First-principles data

Q: What does DFT (LDA) give for YScSi<sub>2</sub>O<sub>7</sub> (C2) (under biaxial strain of +1.5% in the (001) plane, other dimensions fixed)?
A: The conduction-band effective mass is 2.03 m_0.

Task: estimate the DFT (LDA) result for Cd2ZnSeTe2 (Imm2) (+6.75% shear strain between [010] and [001]).
Answer: conduction-band effective mass 0.06 m_0

Task: estimate the PBE+SOC result for marcasite-type ruthenium diarsenide.
Answer: conduction-band effective mass 0.82 m_0

Q: What does DFT (PBEsol) give for α-quartz silica (P3<sub>1</sub>21) (+1.2% (0001) biaxial strain)?
A: The conduction-band effective mass is 0.50 m_0.
In experiments on SiO2 (amorphous), the electron mass is 0.5 m_e (film, tunnelling effective mass, thermally grown thin oxide, Fowler-Nordheim tunnelling).

Q: What does DFT (PBEsol) give for CsSbO<sub>2</sub> (C2/c)?
A: The conduction-band effective mass is 0.94 m_0.

Task: estimate the DFT (LDA) result for HfZrN<sub>2</sub>O (Cm) (+3% (010) biaxial strain).
Answer: conduction-band effective mass 1.87 m_0

Task: estimate the WC result for Cs₄PbCTe (R3m, no. 160).
Answer: conduction-band effective mass 1.62 m_0

Task: estimate the DFT (PBEsol) result for spinel sodium molybdate (remark: doubtful).
Answer: conduction-band effective mass 4.46 m_0